Calculated properties

* Be4NiSi in No. 216: DFT (PBEsol) a-axis lattice constant 5.930 Å
* GeSSe in No. 156: PBE+D3(BJ) a-axis lattice constant 3.504 Å, c lattice constant 11.62 Å, mass density 4.939 g/cm3, nearest-neighbor distance averaged over all atoms 2.478 Å, mean layer spacing 5.808 Å; vs expt.: GeSSe (β): density 3.6 g/cm³ (phase obtained by shock compression)